DFT results

According to RPBE, a (0 0 1)-oriented surface of tetragonal CuZr2Mg (space group P4mm, No. 99) has a RPBE-calculated oxygen adsorption energy ΔE_O* of -1.77 eV.

According to RPBE, a (2 1 0)-oriented surface of α-dicobalt silicide (slab: large) has a RPBE-calculated oxygen adsorption energy ΔE_O* of -0.355 eV.

At the RPBE level, a (1 3 0)-oriented surface of orthorhombic ZnZr3N (space group Cmcm, No. 63) shows a RPBE-calculated oxygen adsorption energy ΔE_O* of -2.848 eV.

According to RPBE, a (10-11)-oriented surface of rhombohedral Ni3Se8 (space group R-3, No. 148) (slab: large) has a RPBE-calculated oxygen adsorption energy ΔE_O* of 1.84 eV.

According to RPBE, a (0001)-oriented surface of 1T-palladium disulfide has a RPBE-calculated oxygen adsorption energy ΔE_O* of 1.592 eV, a ΔE_OOH* (RPBE) of 4.99 eV and a RPBE adsorption energy of O relative to that of OOH of -3.40 eV.

According to RPBE, a (0 1 0)-oriented surface of orthorhombic PdGeS (space group Pca21, No. 29) has a RPBE-calculated oxygen adsorption energy ΔE_O* of 1.759 eV, a ΔE_OOH* (RPBE) of 4.61 eV and a RPBE adsorption energy of O relative to that of OOH of -2.85 eV.

At the RPBE level, a (10-14)-oriented surface of trigonal Co3Fe2Ge (space group P-3m1, No. 164) shows a RPBE-calculated oxygen adsorption energy ΔE_O* of -0.403 eV.

At the RPBE level, a (0 1 1)-oriented surface of orthorhombic CoZr2Sc (space group Pnma, No. 62) shows a RPBE-calculated oxygen adsorption energy ΔE_O* of -3.10 eV.

According to RPBE, a (0001)-oriented surface of rhombohedral Zn15Au2Nd2 (space group R-3m, No. 166) has a RPBE-calculated oxygen adsorption energy ΔE_O* of -0.75 eV, a RPBE-calculated carbon adsorption energy ΔE_C* of 2.62 eV and a ΔE_C* − ΔE_O* (RPBE) of 3.37 eV.

At the RPBE level, the (103) surface of BaAl2Ge2 (space group I4/mmm) (slab: large) shows a RPBE-calculated oxygen adsorption energy ΔE_O* of -0.407 eV.